formula, symmetry, theory, result
NaCuNiF6, P21, r2SCAN+U, calculated density 4.09 g/cc; decomposition energy (negative if stable) 45 meV per atom; DOS(EF) 0.16 per eV per atom
MgNi2Cl6, Fdd2, PBE, E_f -1.01 eV/atom
RbLaTi₂O₆, Amm2, r2SCAN, net magnetic moment μ 0.00 μB/atom
KSn₂I₅, Ima2, r2SCAN+rVV10, volume 37.9 Å³ per atom
LiMgAlF₆, P4₂nm, HSE06, net magnetic moment μ 0.00 μB/atom
ScNiAs, F4̄3m, HSE06, computed band gap 0.71 eV
Na(BH₄)₂, Fm3̄m, r2SCAN, net magnetic moment μ 0.00 μB/atom
Ni₃BeSi₄, R3m, r2SCAN, E_f -0.34 eV/atom
GaTa(BO3)2, R-3, r2SCAN, calculated density 4.98 g/cc; decomposition energy (negative if stable) 140 meV per atom; cohesion energy 6.46 eV/atom
V5O12, Imm2, r2SCAN, calculated density 3.77 g/cc; decomposition energy (negative if stable) 165 meV per atom; cohesion energy 5.72 eV/atom
CsZr₂XeS₄, P2/m, r2SCAN, net magnetic moment μ 0.00 μB/atom
KFeGe₂O₆, Fdd2, r2SCAN+U, calculated density 3.23 g/cc; decomposition energy (negative if stable) 97 meV per atom